First-principles data

Q: What does r2SCAN + T-matrix and Boltzmann transport give for Al_B in zinc-blende BP (space group F-43m) (neutral) (remark: this method missed its lab check)?
A: The defect concentration for a 10% reduction in lattice thermal conductivity at 300 K is 4.1e+18 cm⁻³ and the defect concentration for a 50% reduction in lattice thermal conductivity at 300 K is 9e+19 cm⁻³.

Q: What does PBEsol (partly with r2SCAN force constants) + T-matrix and Boltzmann transport give for Nb_Si in Si-I (charge -1, 2 unpaired electrons, no free-carrier scattering) (remark: the same calculation in r2SCAN missed its lab check on dopants that give free carriers; leaves out scattering by the defect's spin or reorientation; from a small supercell, whose images affect the defect strongly)?
A: The defect concentration for a 10% reduction in lattice thermal conductivity at 300 K is 2.7e+18 cm⁻³ and the defect concentration for a 50% reduction in lattice thermal conductivity at 300 K is 6.1e+19 cm⁻³.

Task: estimate the PBEsol (partly with r2SCAN force constants) + T-matrix and Boltzmann transport result for Al on Ge's site in rutile GeO2 (space group P42/mnm) (charge -1, no free-carrier scattering, averaged over directions) (remark: the same calculation in r2SCAN missed its lab check on dopants that give free carriers; the defect's scattering is probably a little low).
Answer: defect concentration for a 10% reduction in lattice thermal conductivity at 300 K 1.5e+20 cm⁻³

Task: estimate the r2SCAN + T-matrix and Boltzmann transport result for Cr on B's site in BN (space group F-43m) (charge +1, 2 unpaired electrons, no free-carrier scattering) (remark: this method missed its lab check on dopants that give free carriers; the defect's scattering is probably a little low; leaves out scattering by the defect's spin or reorientation).
Answer: defect concentration for a 10% reduction in lattice thermal conductivity at 300 K 3.6e+18 cm⁻³ and defect concentration for a 50% reduction in lattice thermal conductivity at 300 K 7.1e+19 cm⁻³

Q: What does HSE06 (partly with r2SCAN force constants) + T-matrix and Boltzmann transport give for Mo_Al in sapphire (Al2O3) (charge +3, no free-carrier scattering, averaged over directions) (remark: the same calculation in r2SCAN missed its lab check on dopants that give free carriers; the defect's scattering is probably a little low; may not be converged in the phonon mesh)?
A: The defect concentration for a 10% reduction in lattice thermal conductivity at 300 K is 1.7e+19 cm⁻³ and the defect concentration for a 50% reduction in lattice thermal conductivity at 300 K is 2.7e+20 cm⁻³.

Task: estimate the PBEsol (partly with r2SCAN force constants) + T-matrix and Boltzmann transport result for Si_Ge in diamond-cubic Ge (neutral) (remark: the same calculation in r2SCAN missed its lab check; the host's gap nearly or wholly closes in this functional).
Answer: defect concentration for a 10% reduction in lattice thermal conductivity at 300 K 1e+20 cm⁻³

Q: What does r2SCAN + T-matrix and Boltzmann transport give for interstitial B in beta-Si3N4 (space group P63/m) (charge +1, no free-carrier scattering, averaged over directions) (remark: this method missed its lab check on dopants that give free carriers; the defect's scattering is probably a little low; this method makes the pure crystal's conductivity far too high; a defect's relative effect may be much too large)?
A: The defect concentration for a 10% reduction in lattice thermal conductivity at 300 K is 8.1e+18 cm⁻³ and the defect concentration for a 50% reduction in lattice thermal conductivity at 300 K is 1.2e+20 cm⁻³.

Q: What does r2SCAN + T-matrix and Boltzmann transport give for N on O's site in monoclinic ZrO2 (space group P21/c) (threefold O site, charge -1, no free-carrier scattering, averaged over directions) (remark: this method missed its lab check on dopants that give free carriers; the defect's scattering is probably a little low; the host's anharmonic force constants fit less well than usual)?
A: The defect concentration for a 10% reduction in lattice thermal conductivity at 300 K is 5.9e+20 cm⁻³.

Q: What does HSE06 (partly with r2SCAN force constants) + T-matrix and Boltzmann transport give for W_B in cubic BAs (space group F-43m) (charge -1, W relaxed off the site, like an interstitial beside a vacancy, no free-carrier scattering) (remark: the same calculation in r2SCAN missed its lab check on dopants that give free carriers; rough, as its electronic state depends on the k-points; rough, as it relaxed to another structure than r2SCAN's; that move may be an artifact of one k-point)?
A: The defect concentration for a 10% reduction in lattice thermal conductivity at 300 K is 1.4e+17 cm⁻³ and the defect concentration for a 50% reduction in lattice thermal conductivity at 300 K is 1.4e+18 cm⁻³.

Q: What does PBEsol (partly with r2SCAN force constants) + T-matrix and Boltzmann transport give for an Er-on-C substitution in 4H-CSi (4H polytype, C k site, charge state +3, off-site Er resembling an interstitial-vacancy pair, free-carrier scattering neglected, directionally averaged) (remark: the same calculation in r2SCAN missed its lab check on dopants that give free carriers; the defect's scattering is probably a little low; from a small supercell, whose images affect the defect strongly; sensitive to a small gap between the defect's levels)?
A: The defect concentration for a 10% reduction in lattice thermal conductivity at 300 K is 7.9e+17 cm⁻³ and the defect concentration for a 50% reduction in lattice thermal conductivity at 300 K is 1.3e+19 cm⁻³.

Task: estimate the HSE06 (partly with r2SCAN force constants) + T-matrix and Boltzmann transport result for Fe_Sn in rutile SnO2 (space group P4_2/mnm) (charge +1, 3 unpaired electrons, no free-carrier scattering, averaged over directions) (remark: the same calculation in r2SCAN missed its lab check on dopants that give free carriers; the defect's scattering is probably a little low; leaves out scattering by the defect's spin or reorientation; the change in the bonds probably reaches beyond the atoms calculated).
Answer: defect concentration for a 10% reduction in lattice thermal conductivity at 300 K 4e+19 cm⁻³ and defect concentration for a 50% reduction in lattice thermal conductivity at 300 K 6.3e+20 cm⁻³

Q: What does HSE06 (partly with r2SCAN force constants) + T-matrix and Boltzmann transport give for interstitial Zn in C (space group Fd-3m) (neutral) (remark: the same calculation in r2SCAN missed its lab check; from a small supercell, whose images affect the defect strongly)?
A: The defect concentration for a 10% reduction in lattice thermal conductivity at 300 K is 8.4e+17 cm⁻³ and the defect concentration for a 50% reduction in lattice thermal conductivity at 300 K is 1.2e+19 cm⁻³.

Q: What does PBEsol (partly with r2SCAN force constants) + T-matrix and Boltzmann transport give for In_Al in zinc-blende AlAs (space group F-43m) (neutral) (remark: the same calculation in r2SCAN missed its lab check)?
A: The defect concentration for a 10% reduction in lattice thermal conductivity at 300 K is 3.8e+18 cm⁻³ and the defect concentration for a 50% reduction in lattice thermal conductivity at 300 K is 8.1e+19 cm⁻³.

Q: What does PBEsol (partly with r2SCAN force constants) + T-matrix and Boltzmann transport give for Si on Sb's site in AlSb (space group F-43m) (charge -1, no free-carrier scattering) (remark: the same calculation in r2SCAN missed its lab check on dopants that give free carriers; the defect's scattering is probably a little low)?
A: The defect concentration for a 10% reduction in lattice thermal conductivity at 300 K is 1.4e+19 cm⁻³ and the defect concentration for a 50% reduction in lattice thermal conductivity at 300 K is 2.4e+20 cm⁻³.

Task: estimate the PBEsol (partly with r2SCAN force constants) + T-matrix and Boltzmann transport result for O_As in zinc-blende GaAs (charge +1, no free-carrier scattering) (remark: the same calculation in r2SCAN missed its lab check on dopants that give free carriers; the defect's scattering is probably a little low).
Answer: defect concentration for a 10% reduction in lattice thermal conductivity at 300 K 5e+18 cm⁻³ and defect concentration for a 50% reduction in lattice thermal conductivity at 300 K 9.1e+19 cm⁻³

Q: What does HSE06 (partly with r2SCAN force constants) + T-matrix and Boltzmann transport give for a vacant N lattice site in wurtzite InN (charge +3, no free-carrier scattering, averaged over directions) (remark: the same calculation in r2SCAN missed its lab check on dopants that give free carriers; the defect's scattering is probably a little low; a lower structure may have been missed; this charge state may not be the stable one)?
A: The defect concentration for a 10% reduction in lattice thermal conductivity at 300 K is 2.5e+18 cm⁻³ and the defect concentration for a 50% reduction in lattice thermal conductivity at 300 K is 3.8e+19 cm⁻³.

Q: What does PBEsol (partly with r2SCAN force constants) + T-matrix and Boltzmann transport give for Zr_Ga in α-Ga2O3 (charge +1, no free-carrier scattering, averaged over directions) (remark: the same calculation in r2SCAN missed its lab check on dopants that give free carriers; the defect's scattering is probably a little low)?
A: The defect concentration for a 10% reduction in lattice thermal conductivity at 300 K is 1.4e+20 cm⁻³.

Task: estimate the HSE06 (partly with r2SCAN force constants) + T-matrix and Boltzmann transport result for P_O in wurtzite ZnO (neutral, 1 unpaired electron, averaged over directions) (remark: the same calculation in r2SCAN missed its lab check; leaves out scattering by the defect's spin or reorientation; the change in the bonds probably reaches beyond the atoms calculated).
Answer: defect concentration for a 10% reduction in lattice thermal conductivity at 300 K 7.8e+18 cm⁻³ and defect concentration for a 50% reduction in lattice thermal conductivity at 300 K 1.3e+20 cm⁻³

Q: What does PBEsol (partly with r2SCAN force constants) + T-matrix and Boltzmann transport give for Ge_Al in 2H-AlN (charge -1, no free-carrier scattering, averaged over directions) (remark: the same calculation in r2SCAN missed its lab check on dopants that give free carriers; the defect's scattering is probably a little low)?
A: The defect concentration for a 10% reduction in lattice thermal conductivity at 300 K is 2e+18 cm⁻³ and the defect concentration for a 50% reduction in lattice thermal conductivity at 300 K is 3.4e+19 cm⁻³.

Task: estimate the PBEsol (partly with r2SCAN force constants) + T-matrix and Boltzmann transport result for Li_Zn in ZnInGaO4 (space group R3m) (ordered model, charge -1, no free-carrier scattering, averaged over directions) (remark: the same calculation in r2SCAN missed its lab check on dopants that give free carriers; the defect's scattering is probably a little low; the real, disordered material conducts heat much less well).
Answer: defect concentration for a 10% reduction in lattice thermal conductivity at 300 K 1e+20 cm⁻³

Q: What does HSE06 (partly with r2SCAN force constants) + T-matrix and Boltzmann transport give for Cd_In in ZB InP (charge -1, no free-carrier scattering) (remark: the same calculation in r2SCAN missed its lab check on dopants that give free carriers; the defect's scattering is probably a little low)?
A: The defect concentration for a 10% reduction in lattice thermal conductivity at 300 K is 2e+19 cm⁻³ and the defect concentration for a 50% reduction in lattice thermal conductivity at 300 K is 3.5e+20 cm⁻³.

Q: What does r2SCAN + T-matrix and Boltzmann transport give for Ag_Mg in rock-salt MgO (charge -1, no free-carrier scattering) (remark: this method missed its lab check on dopants that give free carriers; the defect's scattering is probably a little low)?
A: The defect concentration for a 10% reduction in lattice thermal conductivity at 300 K is 2.4e+19 cm⁻³ and the defect concentration for a 50% reduction in lattice thermal conductivity at 300 K is 3.7e+20 cm⁻³.

Q: What does PBEsol (partly with r2SCAN force constants) + T-matrix and Boltzmann transport give for As_N in wurtzite GaN (space group P6_3mc) (charge +1, 1 unpaired electron, no free-carrier scattering, averaged over directions) (remark: the same calculation in r2SCAN missed its lab check on dopants that give free carriers; the defect's scattering is probably a little low; leaves out scattering by the defect's spin or reorientation; rough, as its electronic state depends on the k-points; sensitive to a small gap between the defect's levels)?
A: The defect concentration for a 10% reduction in lattice thermal conductivity at 300 K is 4e+18 cm⁻³ and the defect concentration for a 50% reduction in lattice thermal conductivity at 300 K is 5.7e+19 cm⁻³.

Q: What does HSE06 (partly with r2SCAN force constants) + T-matrix and Boltzmann transport give for Si_Ga in zinc-blende GaSb (charge +1, no free-carrier scattering) (remark: the same calculation in r2SCAN missed its lab check on dopants that give free carriers; the defect's scattering is probably a little low)?
A: The defect concentration for a 10% reduction in lattice thermal conductivity at 300 K is 6e+19 cm⁻³.

Q: What does HSE06 (partly with r2SCAN force constants) + T-matrix and Boltzmann transport give for Sc_In in cubic In2O3 (C2-symmetric In site, neutral) (remark: the same calculation in r2SCAN missed its lab check)?
A: The defect concentration for a 10% reduction in lattice thermal conductivity at 300 K is 4.4e+20 cm⁻³.

Q: What does PBEsol (partly with r2SCAN force constants) + T-matrix and Boltzmann transport give for Be_Hf in monoclinic HfO2 (charge -2, Be relaxed off the site, like an interstitial beside a vacancy, no free-carrier scattering, averaged over directions) (remark: the same calculation in r2SCAN missed its lab check on dopants that give free carriers; the defect's scattering is probably a little low; the host's anharmonic force constants fit less well than usual)?
A: The defect concentration for a 10% reduction in lattice thermal conductivity at 300 K is 2.9e+19 cm⁻³ and the defect concentration for a 50% reduction in lattice thermal conductivity at 300 K is 4e+20 cm⁻³.

Task: estimate the r2SCAN + T-matrix and Boltzmann transport result for Zn_Si in zinc-blende GeSi (ordered model, charge -2, no free-carrier scattering) (remark: this method missed its lab check on dopants that give free carriers; the real, disordered material conducts heat much less well).
Answer: defect concentration for a 10% reduction in lattice thermal conductivity at 300 K 4.3e+18 cm⁻³ and defect concentration for a 50% reduction in lattice thermal conductivity at 300 K 7.9e+19 cm⁻³

Q: What does PBEsol (partly with r2SCAN force constants) + T-matrix and Boltzmann transport give for F on As's site in zinc-blende InAs (space group F-43m) (neutral, F relaxed off the site, like an interstitial beside a vacancy) (remark: the same calculation in r2SCAN missed its lab check; the host's gap nearly or wholly closes in this functional; rough, as an atom is too loosely held to be harmonic)?
A: The defect concentration for a 10% reduction in lattice thermal conductivity at 300 K is 2.5e+18 cm⁻³ and the defect concentration for a 50% reduction in lattice thermal conductivity at 300 K is 4.2e+19 cm⁻³.

Q: What does r2SCAN + T-matrix and Boltzmann transport give for interstitial H in zinc-blende GaP (space group F-43m) (charge -1, no free-carrier scattering) (remark: this method missed its lab check on dopants that give free carriers; the defect's scattering is probably a little low; may not be converged in the phonon mesh)?
A: The defect concentration for a 10% reduction in lattice thermal conductivity at 300 K is 1e+18 cm⁻³ and the defect concentration for a 50% reduction in lattice thermal conductivity at 300 K is 3.4e+19 cm⁻³.